Pb2RuTaO6 in P4/mmm, at 15 GPa; r²SCAN; calculated E_gap: 0.0 eV
Ti4S2Se5Te in P3m1, on the lattice of Hf4S2Se5Te; r²SCAN+D3(BJ) (remark: doubtful: the average over energy may be far from the value at the Fermi level itself, and can even change the other way); average DOS within approximately ±0.4 eV of the Fermi level: 0.500 states/eV per atom
Al6AsNP4 in P3m1, #156, pressurized to 2 GPa; rSCAN; average volume per atom: 19 Å³/atom
CsCdCoH6 in P312, at 3 GPa; GGA-PBEsol (remark: doubtful); reciprocal of the direction-averaged inverse hole effective mass: 7.801 mₑ
intermetallic LaLuNi4Ga2 in P-6m2, #187; r²SCAN; formation enthalpy: -0.5 eV per atom
MgCdTe2 (magnesium cadmium telluride) in P4/mmm, #123; DFT-LDA; average volume per atom: 26 Å³/atom
intermetallic VFeCoGa in F-43m, #216, under uniaxial strain of +1.6% in the [001] direction, other dimensions fixed; GGA-PBEsol; average DOS within approximately ±0.2 eV of the Fermi level: 0.816 states/eV per atom; mean carrier speed at the Fermi energy: 1.461 10⁵ m/s; DOS spin polarization near E_F: 80.32 %; max. atomic spin moment m_s: 0.551 μB; magnetocrystalline anisotropy per atom (positive favours an easy axis over an easy plane): 0.004 meV atom⁻¹; MAE per unit volume (positive for easy-axis anisotropy): 0.062 MJ/m³
C14H16N2Se6 in P-1, #2, pressurized to 4 GPa; LAK; reciprocal of the direction-averaged inverse hole effective mass: 1.837 mₑ
U2Fe3Al in P63/mmc; SevenNet-0 (machine-learned potential) (remark: doubtful: it relaxed to a cell whose proportions differ from the given one's by over 8%); average volume per atom: 15 Å³/atom
intermetallic Sc3Co4Zn in R-3m, #166, using the Sc3Rh4Zn cell parameters; GGA-PBEsol; mean nearest-neighbour distance: 2.627 angstrom; average distance from the Co site to its first coordination shell: 2.833 angstrom
intermetallic Sr2AgMg in P21/m, #11; r²SCAN; formation enthalpy: -0.1 eV per atom
Mg2Pb4Se5Te in P-3m1, #164; PET-OMat-S (machine-learned potential); Hill-averaged shear modulus G_H: 24.19 GPa; isotropic Young's modulus in the Voigt–Reuss–Hill (VRH) scheme: 61.87 GPa; elastic constant C11: 72.24 GPa; elastic constant C12: 28.35 GPa; elastic constant C13: 35.86 GPa; elastic constant C33: 76.88 GPa
intermetallic NbMo2Pt2Al6 in Cm, #8; HSE (remark: doubtful: this method may have relaxed the cell to another structure than the given one); average volume per atom: 15 Å³/atom
SiSb4Se7 in P-3m1; DFT-LDA; formation enthalpy: -0.2 eV per atom
intermetallic MnGa2Al6 in P-62m, #189, uniaxially strained by -2% along [0001]; mBEEF; average volume per atom: 15 Å³/atom
Sc4PdNi3 in R-3m, -1% biaxial strain in the (0001) plane; SOGGA; average volume per atom: 16 Å³/atom
intermetallic Ca8Co in Fm-3m, #225; GGA-PBEsol; bulk elastic modulus: 19 GPa
Co4NiCu in P-6; r²SCAN; isotropic aggregate V_P: 5.776 km/s; polycrystalline shear wave velocity: 2.793 km/s; θ_D from elastic constants: 422.9 K
CdCl2O2Sn2 in C2/m, #12; rev-vdW-DF2; average volume per atom: 21 Å³/atom
Mg8Cu5AuGe2 (magnesium copper gold germanide) in C2/m, #12, pressurized to 4 GPa; SevenNet-0 (machine-learned potential); average volume per atom: 16 Å³/atom
NSiY3 in Pm-3m, #221; r²SCAN; average volume per atom: 21 Å³/atom
14H-SiC in P3m1; PET-OMat-S (machine-learned potential); formation enthalpy: -0.3 eV per atom; vs observed: SiC (phase not stated): formation enthalpy = -65.3 kJ/mol, or -0.338 eV/atom (298 K, marked uncertain)
KNa2Bi in Pmmn; HSE (remark: doubtful: it includes the strain energy of another functional's geometry); formation enthalpy: -0.4 eV per atom
HKNaP in P3m1, #156, uniaxially strained by +1.5% along [11-20]; r²SCAN; calculated E_gap: 1.5 eV
TeF6 in Im-3m, at 6 GPa; vdW-DF2; elastic constant C11: 155.8 GPa; elastic constant C12: 12.99 GPa; elastic constant C44: -10.66 GPa
PdRuSi2 (palladium ruthenium silicide) in P4mm, #99; GGA-PBEsol; calculated E_gap: 0.0 eV
Co4NiAg3 in R-3m, on the lattice of Co4NiCu3; GGA-PBEsol; magnetic moment: 0.8 Bohr magnetons per atom
AuCa2IO2 in R-3m, #166; GGA-PBEsol; average volume per atom: 21 Å³/atom
SnZrMoSe6 in P3m1; DFT-LDA; average DOS within approximately ±0.2 eV of the Fermi level: 0.282 states/eV per atom
P2Pb3Se6 in P-3, #147, uniaxially strained by -2% along [1-100]; r²SCAN; effective mass of electrons: 0.41 mₑ
intermetallic NpSn3 in Pm-3m, #221, +4.5% biaxial strain parallel to (001), zero out-of-plane strain; r²SCAN; average DOS within approximately ±0.4 eV of the Fermi level: 0.748 states/eV per atom; max. atomic spin moment m_s: 4.035 μB; total energy per atom referenced to zero strain: 38.08 meV atom⁻¹; average in-plane stress (σ_xx + σ_yy)/2 (tensile > 0): 4.634 GPa; vs observed: unstrained NpSn3 (AuCu3 type, Pm-3m): ordered moment = 0.29 μB (for Np, from Mössbauer effect, not neutrons)
CH6N3O4Re in P-1, #2, pressurized to 4 GPa; DFT-LDA; calculated smallest valence-to-conduction band gap at the same k-point: 3.042 eV